Simulation summary

ZnPd2S3 [No. 119] / HSE / theoretical Eg (direct): 2.05 eV
B3 beryllium sulfide / HSE / theoretical Eg (direct): 6.79 eV
Cd2TiNbO6 [No. 148] / HSE / theoretical Eg (direct): 3.06 eV / density: 5.18 g/cm^3
Mg2Zn3(Br3)2(OH)8 [No. 2] / HSE / theoretical Eg (direct): 2.39 eV / theoretical band gap with SOC: 2.33 eV